Calculated properties

formula & symmetry & case & theory & remark & result \\
\hline
CuRhF6 & P-31c & neutral Cu interstitial, 48-atom cell & r2SCAN+D3(BJ)-ATM & - & net spin moment of the cell 11 μB; largest spin moment on one atom 1.013 μB \\
orthorhombic Ba3 Ca1 Mg1 & Cmcm & - & HSE06 & - & calculated band gap 0.00 eV \\
monoclinic As1 In8 N7 & Pm & neutral nitrogen monovacancy (site 2 of 7), 32-atom host supercell & r²SCAN & - & density of states within about 0.4 eV of the Fermi level 0.123 states/eV per atom \\
Ti2PtSi2 & P4/mbm & (100) surface, 12.4 Å film & r2SCAN+SOC & - & work function 3.94 eV \\
Na2H4AlO4Cl & P4/nmm & neutral Al vacancy, 48-atom cell & DD-RSH-CAM & doubtful & calculated widest gap near the Fermi level 7.129 eV \\
tetragonal Ag1 Ba1 O2 & P4/mmm & neutral barium monovacancy, 32-atom host supercell & r²SCAN & - & mean outward shift of the defect site's first shell of neighbours 0.152 Å; largest shift of a host atom 0.153 Å \\
cubic Cu12 Ni1 Pt3 & Im$\bar{3}$m & - & PET-OMat-S (machine-learned potential) & - & formation energy -0.10 eV per atom \\
tetragonal Co1 P2 U1 & P4/nmm & - & PBEsol & - & volume 15.1 Å³ per atom \\
tetragonal Al4 Ba2 Mg1 Zn3 & P$\bar{4}$m2 & neutral aluminum monovacancy (site 1 of 3), 30-atom cell, chemical potentials of the pure elements & HSE06 & doubtful: it includes the strain energy of another functional's geometry & formation energy 1.18 eV \\
monoclinic S1 Sc1 Se1 & P2$_1$ & (100) facet, film 3.7 angstroms in thickness & r2SCAN+D3(BJ)-ATM & doubtful: the cell's symmetry or starting geometry may have kept it from a lower structure & density of states within about 0.2 eV of the Fermi level 0.164 states/eV per atom \\
tetragonal Co1 Hf2 Ta2 Zr1 & I$\bar{4}$m2 & - & GAM & - & calculated band gap 0.00 eV \\
monoclinic Ga1 In3 Sb4 & C2 & substitutional selenium impurity at the antimony site (site 1 of 2), 1 out of 12 & PBEsol & - & density of states within about 0.4 eV of the Fermi level 0.412 states/eV per atom \\